Calculated properties

- reactant complex of the gas-phase ligand exchange Pt(CH3)2(cod) + AlH3 → PtH(CH3)(cod) + AlH2(CH3), singlet; cod: 1,5-cyclooctadiene: ωB97X-D3(BJ) d(Pt–C) for the bond broken by the reaction 2.05 Å, MBO(Pt–C) for the bond broken during the reaction 0.97, d(Al–H) for the bond broken by the reaction 1.61 Å, MBO(Al–H) for the bond broken during the reaction 0.89, Pt–H distance (bond formed in the reaction) 3.19 Å, MBO of the Pt–H bond that forms in the reaction 0.04
- amorphous Ga-Zn-O with Ga:Zn = 2:1, O atom (bonded to 2 Ga and 1 Zn; 3.67 Å from the defect) at interstitial H (charge +1; as a hydroxyl; nearest metals Ga at 2.4 Å, Zn at 2.5 Å, Ga at 2.7 Å, Ga at 2.8 Å and Zn at 2.8 Å): r²SCAN (remark: not checked against measurements; a learned potential made the glass; without the cell's charged background, about 0.2 eV higher per unit of positive charge; with the core hole its sign may differ) initial-state contribution to the O 1s binding energy shift from the average over O atoms in the defect-free film 0.47 eV, O 1s binding energy shift without final-state effects, relative to the same atom in the absence of the defect 0.24 eV